crystal & system & theory & remark & energy of the transition state less that on the clean surface, both relative to the gas [eV] \\
\hline
CH$_{3}$CH(CH$_{3}$)OH* → CH$_{3}$CH(CH$_{2}$)OH* + H* on Ir(111) with 2.5 Me-amd per nm² & 1.61 nm² cell, Me-amd: N,N'-dimethylacetamidinate & r2SCAN+rVV10//rev-vdW-DF2 & the same calculation in rev-vdW-DF2 missed its lab check on clean surfaces' barriers; it binds differently on the clean surface; the clean surface's cell may differ in width & 0.59 \\
dissociation of adsorbed TaBr$_{5}$ into TaBr$_{4}$* and Br* on Al-terminated Al$_{3}$Ta(110) bearing 5.0 C$_{2}$H$_{5}$ per nm² & 1.4 nm² cell & r2SCAN+rVV10//rev-vdW-DF2 & the same calculation in rev-vdW-DF2 missed its lab check on clean surfaces' barriers; the layer rearranges into a higher form than its reference, and a lower one may exist; it binds differently on the clean surface & 2.44 \\